DFT-r2SCAN gives the (Ca<sub>Ga</sub> + H<sub>i</sub>) complex in gallium nitride (GaN) (charge 0, Cs symmetry, local vibrational mode: the 4th highest of 4, mostly of atoms other than the defect's H, in a phonon gap) (remark: its lab check passed, but had no case like this) a harmonic wavenumber of 510 cm-1, a harmonic wavenumber (D in place of the defect's H) of 499 cm-1 and a harmonic wavenumber (¹⁵N in place of ¹⁴N at an N 1.02 Å from the defect's H) of 499 cm-1.
rev-vdW-DF2 predicts that the band of the symmetric C-H stretch of CH3 bonded to C (3 modes per cell) at the reacting site after the step AsH2C(CH3)3(g) → AsHC(CH3)3* + H* (at two bonded surface atoms (bare Al and bare As)) on clean AlAs(110) (1.4 nm² cell) (remark: the product may have lower forms) has a harmonic wavenumber (intensity-weighted mean) of 2903 cm-1.
r2SCAN+rVV10 predicts that the band of the wag of CH2 bonded to C and N (mixed with the umbrella of CH3 bonded to C; 4 modes per cell) at the reacting site after the step Hf(NEtMe)4 → Hf(NEtMe)3* + NEtMe* on bare α-quartz SiO2(0001), closed by siloxane bridges (1.4 nm² cell) (remark: such values missed their lab check in r2SCAN+rVV10; the product may have lower forms) has a harmonic wavenumber (intensity-weighted mean) of 1370 cm-1 and a harmonic wavenumber with D in place of H of 1036 cm-1.
HSE06 at r2SCAN's lattice gives N on Si's site next to a vacancy of Si in diamond cubic Si (Fd-3m) (charge 0, Cs symmetry, local vibrational mode: the 2nd highest of 2) a harmonic wavenumber (64-site cell, one k-point) of 678 cm-1.
RPBE at r2SCAN's lattice predicts that the (C<sub>O</sub> + H<sub>i</sub>) complex in monoclinic HZO (HfZrO<sub>4</sub>) (Pc) (polar orthorhombic phase, Hf and Zr in alternate (001) planes, charge -1, at a 4-fold site of O, C1 symmetry, local vibrational mode: the highest of 3, mainly a stretch of C-H) has a harmonic wavenumber of 2890 cm-1.
RPBE at r2SCAN's lattice gives O<sub>i</sub> in cassiterite (tin dioxide) (charge 0, C2 symmetry, local vibrational mode: the only one, mainly a stretch of O-O) (remark: its lab check passed, but had no case like this) a harmonic wavenumber of 861 cm-1.
ωB97X-D3(BJ) gives gaseous AsF3 (name: arsenic trifluoride) a harmonic wavenumber (mode 1 of 6 in ascending order) of 263 cm-1, a harmonic wavenumber (mode 2 of 6 in ascending order) of 264 cm-1, a harmonic wavenumber (mode 3 of 6 in ascending order) of 340 cm-1, a harmonic wavenumber (mode 4 of 6 in ascending order) of 708 cm-1, a harmonic wavenumber (mode 5 of 6 in ascending order) of 710 cm-1 and a harmonic wavenumber (mode 6 of 6 in ascending order) of 752 cm-1.
RPBE at r2SCAN's lattice predicts that the (Al<sub>Ga</sub> + Si<sub>Ga</sub>) complex in monoclinic IGZO (InGaZnO<sub>4</sub>) (P2/m) (Ga and Zn ordered in rows, charge +1, C1 but nearly Cs symmetry, local vibrational mode: the 2nd highest of 6) (remark: its lab check passed, but had no case like this) has a harmonic wavenumber of 847 cm-1.
rev-vdW-DF2 gives the band of the Al-N stretch of NH2 bonded to Al (mixed with the motion of the slab's own bonds; 2 modes per cell) at the reacting site before the step N-H* + Hf(NEtMe)4 → N-Hf(NEtMe)3* + HNEtMe on saturated AlN(10-10) with one Al–NH<sub>2</sub> bond per topmost Al and one N–H bond per topmost N (0.9 nm² cell) a harmonic wavenumber (intensity-weighted mean) of 693 cm-1.
rev-vdW-DF2 gives the band of the bend of OH bonded to Ta (mixed with the Ta-O stretch of OH bonded to Ta; the 3rd highest in wavenumber of 3 such; one mode per cell) on a-Ta<sub>2</sub>O<sub>5</sub> terminated by OH at an areal density of 4.7 nm⁻² (1.3 nm² cell) (remark: such values missed their lab check in r2SCAN+rVV10; one small patch, and a learned potential made the glass; less sure, as it couples to atoms that were held) a harmonic wavenumber of 511 cm-1.
rev-vdW-DF2 gives the band of the antisymmetric deformation of CH3 bonded to N (12 modes per cell) at the reacting site after the step Ge-H* + Hf(NMe2)4 → Ge-Hf(NMe2)3* + HNMe2 on H-passivated Ge(100)-2×1 surface made up of H–Ge–Ge–H dimers (1.3 nm² cell) (remark: the product may have lower forms) a harmonic wavenumber (intensity-weighted mean) of 1428 cm-1.
HSE06 at r2SCAN's lattice predicts that the (C<sub>O</sub> + H<sub>i</sub>) complex in α-alumina (charge +1, C1 symmetry, local vibrational mode: the 2nd highest of 3, a bend or wag of H across its bond to C) has a harmonic wavenumber of 1263 cm-1.
r2SCAN+rVV10 predicts that the band of the Hf-Cl stretch of Cl bonded to two Hf (mixed with the skeletal bend at Hf bonded to Cl and six O; one mode per cell) at the reacting site after the step O-H* + HfCl4 → O-HfCl3* + HCl on hydroxylated monoclinic HfO2(001), with 7.6 bridging OH per nm² (1.1 nm² cell) (remark: such values missed their lab check in r2SCAN+rVV10; the product may have lower forms; less sure, as it couples to atoms that were held) has a harmonic wavenumber of 322 cm-1 and a harmonic wavenumber with D in place of H of 326 cm-1.
rev-vdW-DF2 gives the band of the N-H stretch of hydrogen-bonded NH2 bonded to two Si (the higher in wavenumber of 2 such; one mode per cell) at the reacting site before the step N-MoCl4* + NH3 → N-MoCl3(NH2)* + HCl (earlier: MoCl5 binds at N-H and loses Cl as HCl; one surface proton had also moved) on β-Si<sub>3</sub>N<sub>4</sub>(0001) with surface densities of 6.0 nm⁻² for NH<sub>2</sub> and 6.0 nm⁻² for NH (1.5 nm² cell) (remark: such values missed their lab check in r2SCAN+rVV10) a harmonic wavenumber of 3055 cm-1.
RPBE at r2SCAN's lattice predicts that H<sub>i</sub> in cubic boron nitride (charge -1, C3v symmetry, local vibrational mode: the 2nd highest of 2, a bend or wag of H across its bond to B, 2-fold degenerate) has a harmonic wavenumber of 1895 cm-1.
RPBE at r2SCAN's lattice gives the (Si<sub>Zr</sub> + Ti<sub>Zr</sub>) complex in baddeleyite (zirconia) (charge 0, C1 symmetry, local vibrational mode: the 3rd highest of 3) (remark: its lab check passed, but had no case like this; the structure may be metastable in r2SCAN; may lie within the host's longitudinal optical band) a harmonic wavenumber of 816 cm-1.